DFT results

Crystal; Case; Theory; Remark; ¹⁷O C_Q [MHz]
low-density a-InGaZnO₄ (ρ = 4.75 g/cm³); "O atom (bonded to 2 In and 2 Zn; 3.98 Å from the defect) at interstitial H (charge -1; as H on metal; nearest metals In at 1.9 Å, In at 2.1 Å, In at 2.8 Å, In at 2.8 Å and Zn at 2.9 Å)"; HSE06 on r²SCAN geometries; "such values missed their lab check; a learned potential made the glass; the structure isn't a minimum in HSE06; usually not the lowest form at this charge"; 2.97